Computed values

Compound, Space group, System, Theory, Remark, Result
LiCa₆Cu₂₂, "Fm-3m, cubic", -, DFT-r2SCAN, -, mass density 5.96 g/cc; energy above the convex hull of competing phases 40 meV per atom; cohesive energy 3.51 eV per atom; density of states at the Fermi level 0.34 per eV per atom
Ca3Sc4O9, R3, (10-17) surface, DFT-r2SCAN, -, E_surf 1.34 J m-2
Ta2V3O12, Pbcn, -, DFT-r2SCAN, -, compression modulus 73 GPa
KNi₂Si₂F, "I4/mmm, tetragonal", -, DFT-r2SCAN, -, magnetic moment per atom 0.00 Bohr magnetons per atom
Mo₃N₂, "R-3m, rhombohedral", (10-11) facet, DFT-r2SCAN, -, E_surf 2.65 J m-2
HfTiC₂, "P4/mmm, tetragonal", -, DFT-r2SCAN, -, magnetic moment per atom 0.00 Bohr magnetons per atom
strontium germanate, "P-1, triclinic", hydrogen in an interstitial position, "r2SCAN, against HSE06's band edges", -, "E_C − E_D 1.18 eV; acceptor ionization energy ΔE_A from the valence band edge 4.22 eV; min(E_T − E_V, E_C − E_T) for the deepest defect level 1.18 eV; formation energy of interstitial H⁺ with the Fermi level at the valence band maximum (H₂ gas reference) -2.65 eV"
Sc₅Ti₂Al₁₃, "P4/mmm, tetragonal", (113) facet, DFT-r2SCAN, -, E_surf 1.36 J m-2
RbGaSe₂, "C2/c, monoclinic", (001) facet, r2SCAN+rVV10, -, E_surf 0.29 J m-2
spinel manganese ferrite, "Fd-3m, cubic", start: r²SCAN, spin-polarised G0W0 from r2SCAN, -, energy separation from the CBM up to the lowest empty d state in one-shot GW on r2SCAN 0.00 eV
Al₁₈AsN₁₇, "I-42d, tetragonal", -, DFT-r2SCAN, -, mass density 3.37 g/cc; energy above the convex hull of competing phases 116 meV per atom; cohesive energy 5.60 eV per atom
ZrTaPd₆, "P6₃/mmc, hexagonal", -, DFT-r2SCAN, -, mass density 12.13 g/cc; energy above the convex hull of competing phases 31 meV per atom; cohesive energy 5.41 eV per atom; density of states at the Fermi level 0.29 per eV per atom
Gd7HfV7SiO32, Fmm2, (210) surface, DFT-r2SCAN, may be polar, E_surf 0.68 J m-2
Heusler Pd₂MnSn, -, -, DFT-r2SCAN, -, G 36 GPa; Young's modulus 99 GPa
IrSiTe, P21/c, -, DFT-r2SCAN, -, electronic contribution to the dielectric constant from r2SCAN 16.42
Ca₃Zr₄O₄, "P-3m1, trigonal", (01-12) facet, DFT-r2SCAN, -, E_surf 1.36 J m-2
PrN₂, "C2/c, monoclinic", -, DFT-r2SCAN, -, G 48 GPa; Young's modulus 124 GPa
LiSr₂(SO₄)₂(OH), "P3₁, trigonal", -, DFT-r2SCAN, -, cell volume per atom 12.8 Å3/atom
CoPt2Al6, Immm, -, DFT-r2SCAN, -, magnetic moment per atom 0.00 Bohr magnetons per atom
TlGa₅(OH)₆F₁₂, "P-1, triclinic", -, DFT-r2SCAN, -, self-trapped hole (STH) binding energy 1.31 eV; hole polaron level depth (ε_pol − E_VBM) 2.82 eV
Be₂TeSe, "Cmmm, orthorhombic", -, r2SCAN+rVV10, -, mass density 4.53 g/cc; energy above the convex hull of competing phases 94 meV per atom; cohesive energy 3.85 eV per atom
copper(II) hydrogen sulfate, "P2₁/c, monoclinic", (011) facet, r2SCAN+U, -, ionization potential (IP) 8.68 eV
TaCo, "Cmcm, orthorhombic", -, DFT-r2SCAN, -, calculated band-gap energy 0.00 eV
Sr₅Sn₂P₆, "Pbam, orthorhombic", -, DFT-r2SCAN, -, mass density 4.05 g/cc; energy above the convex hull of competing phases 0 meV per atom; cohesive energy 3.79 eV per atom